Formula; Case; Theory; Remark; Segregation energy from the film's middle (negative if favorable) [eV per Si]
a free-standing (001) film of 6 cation layers cut from polar orthorhombic (Pca21) HfO2; polar axis c, 1×2 cell, with 2 × (OH⁻ added on the positive face and H⁺ added on the negative face), doped with 1 Si for Hf per 52 Å² cell, dopants in the outermost cation layer at the polarization's negative face; r2SCAN+rVV10; "this method missed its lab check; includes a lasting rearrangement of the host"; -2.190
Pca2_1 ZrO2 (001) slab in vacuum (6 cation layers); polar axis c, 1×2 cell, with 2 × (OH⁻ added on the positive face and H⁺ added on the negative face), doped with 1 Si for Zr per 53 Å² cell, dopants in the outermost cation layer at the polarization's negative face; r2SCAN on r2SCAN+rVV10 geometries; the same calculation in r2SCAN+rVV10 missed its lab check; -1.840